Computed values

- IrGa2Al6 (space group P-62m): r2SCAN meta-GGA N(EF) with SOC 0.26 per eV per atom
- Ba2CaBiO6 (space group Fm-3m): r2SCAN meta-GGA N(EF) with SOC 0.61 per eV per atom